| formula | symmetry | case | method | result |
|---|---|---|---|---|
| Ag2SrSiTe4 | I222 | - | PET-MAD-S 1.6 (machine-learned potential) | lowest q = 0 optical phonon frequency ν_opt (minus sign if imaginary) 32.57 cm^-1 |
| SnSeTe | - | sheet, +2% biaxial strain in its plane | DFT-HSE06 | ionization potential 6.0 eV |